r2SCAN+rVV10 predicts that the etch step *MoO2 + *F → MoO2F(g) (the Mo is an adatom, and takes F from the terrace) on Mo(110) whose terrace holds 3.6 F atoms per nm² (surface area of 1.12 nm² per cell) has a net Bader charge on the reacting F atom at the saddle point of -0.75 e.